Simulation summary

Task: estimate the GGA-PBEsol result for an Al4 As5 Ga1(100) slab (space group Imm2) (t_film = 8.0 Å).
Answer: electron affinity (EA) 4.24 eV

Task: estimate the HSE result for the (11-20) surface of AgBiPI (space group R3m) (8.1 Å film).
Answer: electron affinity (EA) 4.11 eV

Q: What does GGA-PBEsol give for an O5 Ta1 V1(010) slab (space group P2₁/m) (t_film = 5.6 Å)?
A: The electron affinity (EA) is 4.84 eV.

Task: estimate the PBEsol+D3 result for the (0001) facet of akimotoite (MgSiO₃) (space group R3̄) (t_film = 4.6 Å).
Answer: electron affinity (EA) 1.03 eV

Task: estimate the PBE+D3 result for a sheet of Sb4Se3Te3 (space group C2/m) (1 layer).
Answer: electron affinity (EA) 4.25 eV

Q: What does GGA-PBE give for the (10-10) surface of CsCdBr3 (space group P63/mmc) (13.7 Å film)?
A: The electron affinity (EA) is 2.80 eV.

Q: What does PBE0@PBE give for a nanosheet of S1 Se5 Sn3 (space group P31m) (1-layer-thick film) (remark: doubtful)?
A: The electron affinity (EA) is 4.71 eV.

Q: What does HSE give for a nanosheet of Bi2 In1 Sb1 Te6 (space group Pm) (1-layer-thick film) (remark: doubtful)?
A: The electron affinity (EA) is 4.66 eV.

Task: estimate the optB88-vdW result for a Na1 S2 Y1(112̄0) slab (space group R3̄m) (t_film = 4.0 Å).
Answer: electron affinity (EA) 2.90 eV

Q: What does LDA give for a Cs2 K1 Rb1 S6(010) slab (space group Cm) (t_film = 15.3 Å)?
A: The electron affinity (EA) is 3.38 eV.

Q: What does PBE0@PBE give for the (11-20) surface of AlHfN2F (space group P-6m2) (8.3 Å film)?
A: The electron affinity (EA) is 2.72 eV.

Task: estimate the GGA-PBE result for a nanosheet of Ge2 S5 Sc2 (space group P3̄m1) (1-layer-thick film).
Answer: electron affinity (EA) 5.03 eV

Q: What does GGA-PBE give for a Ga1 In1 Sb2(112̄0) slab (space group P3m1) (t_film = 4.5 Å)?
A: The electron affinity (EA) is 3.74 eV.

In the lab, HfO2 (phase not stated) shows an electron affinity of 2.5 eV.
Q: What does LAK give for a monoclinic HfO₂(001) slab (space group P2₁/c) (t_film = 10.3 Å)?
A: The electron affinity (EA) is 3.29 eV.

In experiments on CdSe (P63mc), the electron affinity is 4.95 eV (approximate value).
Task: estimate the HSE06@PBE result for the (101̄0) facet of cadmoselite (CdSe) (t_film = 18.6 Å).
Answer: electron affinity (EA) 4.46 eV

Q: What does HSE06@PBE give for a sheet of CdBrI (space group P3m1) (1 layer) (remark: doubtful)?
A: The electron affinity (EA) is 3.60 eV.